Simulation summary

[r2SCAN+rVV10] a-Al2O3 (7.2 OH/nm²), surface O atom (bonded to H and Al, and to B of the adsorbate; 0.2 Å below the adsorbate-free surface's top heavy atom) beside intact adsorbed BH3, coverage 0.90 per nm² (remark: one small patch, and a learned potential made the glass; the surface is metastable, as it has a lower form; a bond of the surface opens): oxygen–hydrogen bond length = 0.96 Å, oxygen–aluminum bond length = 1.82 Å, O–B bond length to the adsorbate = 1.58 Å
[CCSD(T)//ωB97X-D3(BJ)] the gas-phase dissociation NEtMe2 → CH3N(CH2)CH2CH3 + H, parent molecule: ethyldimethylamine (remark: not checked against measurements): BDE at 0 K = 3.92 eV